With DFT (PBEsol), we obtain for Mo_Al–V_Al defect complex in rhombohedral MoAl$_5$ in R-3c, no. 167 (remark: the same calculation in r2SCAN missed its lab check on diffusion in compounds) a basal-plane migration energy of 1.61 eV, a basal-plane diffusion activation energy Q, E$_f$ + E$_m$, stoichiometric composition at 300 °C of 4.69 eV, a migration energy in the basal plane, referenced to the lowest-energy metastable state on the migration path of 1.23 eV, a c-axis migration barrier of 2.15 eV, a Q∥c (formation plus migration), stoichiometric crystal at 300 °C of 5.23 eV and a c-direction migration barrier E$_m$ (reference: lowest metastable intermediate on the path) of 1.81 eV.
With r²SCAN+rVV10, we obtain for ZrO$_2$ in the tetragonal P42/nmc structure with Ta replacing 3.12% of the cations and N replacing 1.56% of the anions (stress-free, one quasi-random Zr31TaO63N cell) a density ρ of 6.230 g/cm3 and an effective IR-active phonon frequency of 204 cm-1.
With HSE06-D3(BJ)//r²SCAN+rVV10, we obtain for the etch step *AlF3 + HF(g) → *AlF3-F + H (on 1 O) (HF splitting its H-F bond) on fluorinated α-Al2O3(1-102), with 8.2 terminal F and 8.2 bridging F per nm² (1.22 nm² cell) (remark: the saddle covers only a later part of the step; the surface is metastable, as it has a lower form) a calculated thin-slab bandgap (transition state, surface states included) of 7.39 eV.
Calculations on initially bare bixbyite Y2O3(111), after adsorbing 9.3 HCl per nm² (1.94 nm² cell) with r²SCAN+rVV10 (remark: a rebuilt layer, which a real surface needn't reach) yield a modification-induced vacuum level shift, measured against the potential deep inside the slab of 1.90 eV.